AlSiCN (Pmc21)
functional: DFT (r2SCAN)
magnetic moment: 0.00 Bohr magnetons per atom

InGaTiO5 (P21/c)
functional: r2SCAN+rVV10
magnetic moment: 0.00 Bohr magnetons per atom

CaBeSi₂C₃ (P6₃/mmc, No. 194)
functional: DFT (r2SCAN)
magnetic moment: 0.00 Bohr magnetons per atom

praseodymium erbium sulfide (PrErS₃) (P2₁/m, No. 11)
functional: DFT (r2SCAN)
remark: 4f moments left out
magnetic moment: 0.00 Bohr magnetons per atom

LiGdGeSiN₄ (I4̄, No. 82)
functional: hybrid DFT (HSE06)
remark: the magnetic order is undecided
magnetic moment: 0.00 Bohr magnetons per atom

Hf2N2Po (C2/c)
functional: DFT (r2SCAN)
magnetic moment: 0.00 Bohr magnetons per atom

strontium tin selenide (SrSnSe₂) (Fd3̄m, No. 227)
functional: r2SCAN+rVV10
magnetic moment: 0.00 Bohr magnetons per atom

magnesium gallium tin phosphide (MgGa₃SnP₅) (C222₁, No. 20)
functional: DFT (r2SCAN)
magnetic moment: 0.00 Bohr magnetons per atom